- TaTe2Br6 (space group C2/m): r2SCAN crystallographic density Dx 4.23 g/cc, formation energy ΔEcp relative to the most competing phases 7 meV atom⁻¹, E_coh per atom 3.05 eV atom⁻¹
- CuHfGe (space group #194), treated as non-magnetic: r2SCAN average volume per atom 15.8 Å³ per atom
- AgLaS (space group P4/nmm): r2SCAN average volume per atom 24.4 Å³ per atom
- BiK3O4 (space group #13): PBE calculated VBM–CBM gap 0.93 eV
- UTlF6 (space group #166): r2SCAN (remark: the magnetic order is undecided) magnetic moment per atom 0.12 μB/atom
- Al2K2As2O7 (space group #8): HSE06 calculated VBM–CBM gap 4.71 eV
- Nd2LuO4I (space group P4/mmm): PBE crystallographic density Dx 6.99 g/cc, formation energy ΔEcp relative to the most competing phases 157 meV atom⁻¹
- ferroelectric orthorhombic zirconium oxide: r2SCAN elastic shear modulus 107 GPa, Young's modulus of elasticity 273 GPa [expt.: ZrO2 (phase not stated): shear modulus = 95 GPa (ceramic, 298 K, dense, CaO-stabilised), Young's modulus = 210 GPa (ceramic, sintered)]
- MoTlCl6 (space group #8): HSE06 calculated lowest direct bandgap 1.49 eV, crystallographic density Dx 3.32 g/cc
- InHgPd2 (space group #123): r2SCAN crystallographic density Dx 12.55 g/cc, formation energy ΔEcp relative to the most competing phases 31 meV atom⁻¹, E_coh per atom 3.17 eV atom⁻¹, N(EF) 0.34 per eV per atom
- NaAuF2 (space group R-3m): r2SCAN calculated lowest direct bandgap 3.31 eV
- BeGdSi (space group #187): r2SCAN crystallographic density Dx 5.98 g/cc, formation energy ΔEcp relative to the most competing phases 5 meV atom⁻¹, E_coh per atom 4.82 eV atom⁻¹, N(EF) 0.48 per eV per atom
- ZnMnGa4Se8 (space group P-4): r2SCAN+rVV10 formation energy -0.77 eV atom⁻¹
- ReO3Cl (space group #12), treated as non-magnetic: r2SCAN+rVV10 crystallographic density Dx 5.40 g/cc, E_coh per atom 5.00 eV atom⁻¹
- Al2RuFe (space group #139): r2SCAN elastic shear modulus 88 GPa, Young's modulus of elasticity 226 GPa
- EuOI (europium oxyiodide) (space group #129): r2SCAN (remark: the magnetic order is undecided) max. atomic moment 6.05 Bohr magnetons, saturation magnetisation μ_0M_s 0.90 T, unsigned degree of spin polarisation at EF 98 %, energy advantage of parallel spin alignment over the best alternative arrangement 1 meV per magnetic atom
- VSrHO2 (space group #123): HSE06 Eg^HSE06 2.21 eV
- MnRbF4 (space group #2): r2SCAN+U+rVV10 crystallographic density Dx 4.14 g/cc, formation energy ΔEcp relative to the most competing phases 61 meV atom⁻¹
- Ta3Gd2CN4 (space group #194): r2SCAN crystallographic density Dx 12.74 g/cc, formation energy ΔEcp relative to the most competing phases 75 meV atom⁻¹, E_coh per atom 7.19 eV atom⁻¹, N(EF) 0.35 per eV per atom
- SrHgHf2O6 (space group R32): DD-r2SCANH with spin-orbit coupling lowest direct band-to-band transition energy minus band gap in DD-r2SCANH 0.00 eV
- ReBaF6 (space group #166): r2SCAN bulk modulus B 58 GPa
- Hg2BePt6 (space group #164): r2SCAN bulk modulus B 166 GPa
- SnLi4 (space group #166): r2SCAN crystallographic density Dx 2.65 g/cc, formation energy ΔEcp relative to the most competing phases 26 meV atom⁻¹, E_coh per atom 2.28 eV atom⁻¹, N(EF) 0.19 per eV per atom
- MnIrAl (space group I-4m2): PBE max. atomic moment 3.27 Bohr magnetons, saturation magnetisation μ_0M_s 0.00 T, unsigned degree of spin polarisation at EF 0.0 %, energy advantage of parallel spin alignment over the best alternative arrangement -314 meV per magnetic atom